{"compound": "orthorhombic MgO6Pd3", "space_group": "Cmmm", "system": "Ir-for-Pd substitution (IrPd) (6-fold site), 1 in 12", "method": "DFT-r2SCAN", "total magnetic moment per cell [μB]": 1, "maximum local spin moment [μB]": 0.508}
{"compound": "Cd3HgZn3S7", "space_group": "R3m", "system": "neutral Cd vacancy (site 2 of 3), 42-atom cell", "method": "BEEF-vdW", "remark": "doubtful: the moment doesn't fit the electron count, so bands are partly filled on this k-mesh", "total magnetic moment per cell [μB]": 1, "maximum local spin moment [μB]": 0.177}
{"compound": "tetragonal HfO3Sr", "space_group": "I4/mcm", "system": "Ir-for-Sr substitution (IrSr), 1 in 6", "method": "PBEsol+SOC", "remark": "doubtful: the moment doesn't fit the electron count, so bands are partly filled on this k-mesh", "total magnetic moment per cell [μB]": 2.554, "maximum local spin moment [μB]": 1.925, "magnitude of the largest atomic orbital magnetic moment [μB]": 1.005}
{"compound": "zircon-type LuO4V", "system": "Te-for-vanadium substitution (Te(V)), 1 in 8", "method": "DFT-r2SCAN", "total magnetic moment per cell [μB]": 1, "maximum local spin moment [μB]": 0.162}
{"compound": "MgCd2HgS4", "space_group": "I-42m", "system": "Cu substituting for Mg, 1 in 4", "method": "r2SCAN+D3(BJ)-ATM", "remark": "doubtful", "total magnetic moment per cell [μB]": 0.407, "maximum local spin moment [μB]": 0.166}
{"compound": "tetragonal Al4Co3Ni", "space_group": "P4/mmm", "system": "Mn-for-Co substitution (MnCo) (site 2 of 2), 1 in 12", "method": "DFT-PBEsol", "remark": "doubtful", "total magnetic moment per cell [μB]": 0.315}
{"compound": "orthorhombic Al2MgO4", "space_group": "Cmcm", "system": "Ag-for-Mg substitution (AgMg), 1 in 10", "method": "r2SCAN+D3(BJ)-ATM", "total magnetic moment per cell [μB]": 1, "maximum local spin moment [μB]": 0.454}
{"compound": "monoclinic GeO4Zr", "space_group": "C2/c", "system": "Ta-for-Zr substitution (TaZr), 1 in 4", "method": "SCAN", "total magnetic moment per cell [μB]": 1, "maximum local spin moment [μB]": 0.730}
{"compound": "monoclinic CaPS3", "space_group": "P21/c", "system": "I-for-S substitution (IS) (site 3 of 3), 1 in 24", "method": "r2SCAN+rVV10", "total magnetic moment per cell [μB]": 1, "maximum local spin moment [μB]": 0.230}
{"compound": "Mg2Si", "space_group": "Fm-3m", "system": "Zr substituting for Mg, 6.25% Zr", "method": "BEEF-vdW", "remark": "doubtful: the moment doesn't fit the electron count, so bands are partly filled on this k-mesh", "total magnetic moment per cell [μB]": 1.481, "maximum local spin moment [μB]": 0.414}
{"compound": "matlockite-type CaClF", "system": "Se-for-Cl substitution (SeCl), under +1.2% of biaxial strain in the (001) plane, 1 in 8", "method": "DFT (LDA)", "total magnetic moment per cell [μB]": 1, "maximum local spin moment [μB]": 0.716}
{"compound": "BaTiO3", "space_group": "Pm", "system": "neutral O vacancy (next to 1 Ti), 30-atom cell", "method": "DFT-PBEsol", "remark": "doubtful: the moment doesn't fit the electron count, so bands are partly filled on this k-mesh", "total magnetic moment per cell [μB]": 1.149, "maximum local spin moment [μB]": 0.089}